W2RuNi, (100) film, about 8 Å thick ({110} on the underlying tetragonal axes), with Co for the outermost Ni
functional: hybrid DFT (HSE06)
electron work function: 4.7 eV

TaCo3 in P6_3/mmc, no. 194
functional: HSEsol
computed bandgap: 0.0 eV

Cr2Pd2C in R-3m
functional: hybrid DFT (HSE06)
computed bandgap: 0.0 eV

Ti2W3, (0001) slab, approximately 9 Å thick, {111} in cubic notation
functional: DFT (PBEsol)
average DOS within approximately ±0.2 eV of the Fermi level: 1.276 states/eV per atom

Zn5S2Te3 in I-4m2, no. 119, (100) surface plane, 8.2 Å thick layer
functional: DFT (r2SCAN)
EA: 3.4 eV

YAuSi in Pnma, no. 62, (001) surface plane, 15.4 Å thick layer
functional: DFT (r2SCAN)
electron work function: 3.1 eV

HfGe3O8 in C2/m, no. 12, neutral H_i center, calculated in a cell of 36 atoms
functional: hybrid DFT (HSE06)
computed maximum bandgap in the neighbourhood of the Fermi energy: 3.900 eV
computed energy separation between the highest filled and lowest empty states: 0.000 eV

fcc iridium in Fm-3m, no. 225
functional: DFT (PBEsol)
average DOS within approximately ±0.4 eV of the Fermi level: 0.928 states/eV per atom

MnFe2Pt2Ni5 in C2/m, no. 12, Mo_Fe center, sublattice concentration 1/6
functional: DFT (PBEsol)
cell length a: 8.045 Å
cell length b: 3.639 Å
lattice parameter c: 8.130 Å
average distance from the impurity site to the 12 nearest atoms: 2.563 Å
lattice volume change on a per-atom basis: 0.201 %

PtNi8 in I4/mmm, (101) surface, 12.8 Å film
functional: DFT (r2SCAN)
surface energy: 2.4 J m-2

Cu2GeSeS2 in Cc, no. 9
functional: DFT (r2SCAN)
computed bandgap: 0.2 eV

Mg5IrPd4 in P4/mmm, no. 123, Pt_Ir center, sublattice concentration 1/4
functional: SOGGA
remark: doubtful: it includes the strain energy of another functional's geometry
substitutional energy: -1.3 eV

alpha-CuI2O6, Cr_Cu center, sublattice concentration 1/4
functional: DFT (r2SCAN)
cell length a: 5.528 Å
cell length b: 5.132 Å
lattice parameter c: 9.338 Å
average distance from the impurity site to the 4 nearest atoms: 1.980 Å
lattice volume change on a per-atom basis: -0.011 %

TiMo3S2Te6 in Pm, Bi substituting for Mo (next to 2 S and 4 Te), 1 in 6
functional: rVV10
cell length a: 6.230 Å
cell length b: 3.601 Å
lattice parameter c: 14.21 Å
average distance from the impurity site to the 6 nearest atoms: 3.026 Å
lattice volume change on a per-atom basis: 5.506 %

RbK4F5, (110) film, about 11 Å thick ({321} on the underlying cubic axes), with Na for the outermost K
functional: HISS
computed lowest direct band-gap energy E_dir: 7.123 eV

TiNb4Mo5 in P4/mmm, no. 123, (110) surface plane, 9.0 Å thick layer
functional: hybrid DFT (HSE06)
computed bandgap: 0.0 eV